DFT results

An I atom (bonded to Ti, and to 2 Mo of the surface; one of 2 alike) of intact adsorbed TiI4 on clean (110) surface of molybdenum (coverage 0.89 per nm²) was studied in r²SCAN on r²SCAN+rVV10 geometries (remark: partly dissociated, with a bond stretched by over 18%; at best metastable, as a reacted form is lower), where its net Bader charge of the iodine atom in the ground state equals -0.55 e, its Bader charge of I with the core hole (hole charge included) equals -0.11 e and its adsorbate Bader electron gain in the core-hole state (overstates charge transfer) equals 0.71.
Within r²SCAN on r²SCAN+rVV10 geometries, an I atom (in H2ISi; bonded to Si; accepting 2 H bonds from O) of reacted SiH2I2 (split into H2ISi (on O) and I (on Ti)) on hydroxylated anatase TiO₂(001) at a terminal OH coverage of 4.7 nm⁻² (coverage 0.78 per nm²) (remark: the real surface's full reconstruction is left out; other products may be lower) is found to have a net Bader charge of the iodine atom in the ground state of -0.60 e, a Bader charge of I with the core hole (hole charge included) of 0.11 e and an adsorbate Bader electron gain in the core-hole state (overstates charge transfer) of 0.18.